Calculated properties

CoAl6Si2 (cobalt aluminum silicide) (P-62m)
functional: r²SCAN
states at the Fermi level: 0.18 per eV per atom

Y4Co3C5 (C2/m)
functional: r²SCAN
states at the Fermi level: 0.33 per eV per atom

Nb4CS5 (C2/m)
functional: r²SCAN
states at the Fermi level: 0.20 per eV per atom

HfZr2N3 (hafnium zirconium nitride) (Immm)
functional: r²SCAN
states at the Fermi level: 0.31 per eV per atom

Sr2Ir3PdGa4 intermetallic (P-4m2)
functional: r²SCAN
states at the Fermi level: 0.38 per eV per atom

SrNi3Ge2 (P63/mmc)
functional: r²SCAN
states at the Fermi level: 0.43 per eV per atom

Y4W2Zn3C3 (yttrium tungsten zinc carbide) (C2/c)
functional: r²SCAN
states at the Fermi level: 0.45 per eV per atom

TiV2Fe (Immm)
functional: r²SCAN
states at the Fermi level: 0.54 per eV per atom